Calculated properties

formula	space group	case	method	result
argutite (GeO2)	-	uniaxial strain ε = -0.75% along [001]	rigid-ion Morse (force field)	E_strain 0.787 meV per atom; uniaxial stress (tension positive) -3.597 GPa
cubic WO3	-	uniaxial strain ε = -3% along [110]	DFT (PBEsol)	E_strain 9.168 meV per atom; uniaxial stress (tension positive) -6.918 GPa
Ti3Ru5RhAl3	P4mm	+4.5% uniaxial strain along [100], other dimensions held	PET-OMat-S (machine-learned potential)	E_strain 27.25 meV per atom; uniaxial stress (tension positive) 13.01 GPa
Zn2Sn3O8	#186	ε_biax = -1% in the (0001) plane	SevenNet-0 (machine-learned potential)	E_strain 2.250 meV per atom; average of the two in-plane principal stresses (tension taken as positive) -2.857 GPa
ordered Zr0.5Ti0.5S2	#164	under +3.6% shear between [0001] and [1-100]	MACE-MPA-0+D3(BJ) (machine-learned potential)	E_strain 0.592 meV per atom; shear stress τ 0.259 GPa
In3GaSe3S	P3m1	+6.75% shear strain between [1-100] and [0001]	r²SCAN+D3(BJ)	E_strain 2.567 meV per atom; shear stress τ 0.153 GPa
HfWTi2O8	#6	ε_biax = +1% in the (001) plane	vdW-DF-C09	E_strain 1.731 meV per atom; average of the two in-plane principal stresses (tension taken as positive) 2.559 GPa
CoPdSbAs	#25	ε_biax = +2.4% in the (001) plane	PET-OMAD-S (machine-learned potential)	E_strain 8.609 meV per atom; average of the two in-plane principal stresses (tension taken as positive) 3.351 GPa
C	-	2D sheet, ε_biax = +1.6% in plane	WC	E_strain 14.92 meV per atom; avg. in-plane σ2D (tension > 0) 6.338 N/m
4H-SiC	-	uniaxial strain ε = +1.6% along [1-100]	CHGNet 0.3.0 (machine-learned potential)	E_strain 1.259 meV per atom; uniaxial stress (tension positive) 2.545 GPa
ordered Hg0.2Zn0.8S	#160	+1% uniaxial deformation along [1-100], cell otherwise fixed	DFT (PBEsol)	E_strain 0.586 meV per atom; uniaxial stress (tension positive) 1.144 GPa
Al3PAs2	#119	+3.6% uniaxial deformation along [001], cell otherwise fixed	PET-OMat-S (machine-learned potential)	E_strain 9.942 meV per atom; uniaxial stress (tension positive) 3.874 GPa
ordered In2S1.5Te1.5	#8	ε_biax = -3% in the (100) plane	PBE+D3(BJ)	E_strain 13.66 meV per atom; average of the two in-plane principal stresses (tension taken as positive) -2.731 GPa
Mg2CdZnO4	#12	ε_biax = +1% in the (100) plane	DFT (r2SCAN)	E_strain 1.998 meV per atom; average of the two in-plane principal stresses (tension taken as positive) 2.988 GPa
Mn2FeNi3	#47	under +4.5% shear between [010] and [100]	PET-OMat-S (machine-learned potential)	E_strain 7.594 meV per atom; shear stress τ 4.563 GPa
WMoO6	-	sheet, -2.4% biaxial strain in its plane	DFT (PBE)	E_strain 17.50 meV per atom; avg. in-plane σ2D (tension > 0) -6.310 N/m